{"compound": "TiO2/SnO2 superlattice (anatase structure, (001) orientation)", "system": "2 and 2 cation planes in turn, stress-free, space group Pmma, the ideal anatase cell's axes a ≤ b, single domain at 0 K and fixed strain", "method": "DFT-PBEsol", "remark": "the same calculation in r2SCAN+rVV10 missed its lab check", "mean zero-frequency dielectric permittivity ε(0)": 64.6, "static dielectric constant perpendicular to the layers": 13.9, "static dielectric constant along a": 74.6, "static dielectric tensor component εbb": 105, "static relative permittivity along the c axis": 13.9}
{"compound": "amorphous In-Ga oxide (In:Ga = 3:1)", "system": "In atom (neighbours O at 2.11, 2.14, 2.15, 2.21, 2.34 and 2.40 Å; nearest metal In at 3.24 Å; 2.05 Å from the defect) at an O vacancy (charge +2; the missing O was bonded to 2 In and 1 Ga; nearest metals In at 2.1 Å, Ga at 2.4 Å, In at 2.8 Å, In at 3.1 Å and In at 3.5 Å)", "method": "LAK on r²SCAN geometries", "remark": "such values missed their lab check, which had only other elements; a learned potential made the glass; includes a lasting rearrangement of the glass", "quadrupole coupling constant C_Q of ¹¹⁵In [MHz]": 127, "electric field gradient asymmetry parameter": 0.65}